| compound | space group | case | functional | result |
|---|---|---|---|---|
| Co3Ag2Cu2 | I4mm | (100) surface, 5.3 Å film | HISS | computed band gap E_g 0.00 eV |
| monoclinic ZrSnTe₄ | P2/m | 2D sheet, 2 layers | rVV10 | cleaving energy 0.43 J m-2 |
| (100) tetragonal HfFe₄Ge₂ surface | P4₂/mnm | 6.9 Å film | HSE12s | computed band gap E_g 0.00 eV |
| (010) monoclinic CoAu₅In₄ surface | Cm | 4.4 Å film | GGA-PBEsol | surface energy γ 0.92 J m-2 |